reaction Ru(dmbd)(CO)3* → Ru(CO)3* + dmbd* on Ru(0001), dmbd: 2,3-dimethylbutadiene / optB88-vdW//rev-vdW-DF2 (remark: the same calculation in rev-vdW-DF2 missed its lab check; a ligand is bound by another atom than usual; the path may rise further; only an estimate, as no saddle converged) / activation barrier from the adsorbed reactant: 1.31 eV
H loss from cyclo[C(CCH)CHCHCHCHCH]* to the surface, giving cyclo[C(CCH)CCHCHCHCH]* + H*, on Mo(110) / rev-vdW-DF2 (remark: this method missed its lab check) / activation barrier from the adsorbed reactant: 1.01 eV / energy of the transition state relative to the gas-phase reactant: -4.58 eV
reaction C6H6* → CHCHCHCHCHCH* on Rh(111) / r²SCAN+rVV10//rev-vdW-DF2 (remark: the same calculation in rev-vdW-DF2 missed its lab check; the slab's lower magnetic state isn't used) / activation barrier from the adsorbed reactant: 1.49 eV / energy of the transition state relative to the gas-phase reactant: -1.32 eV
SiH2N(CH3)2_ads → SiHN(CH3)2_ads + H_ads on silicon-terminated tetragonal MoSi2(112) / optB88-vdW//rev-vdW-DF2 (remark: the same calculation in rev-vdW-DF2 missed its lab check) / activation barrier from the adsorbed reactant: 0.75 eV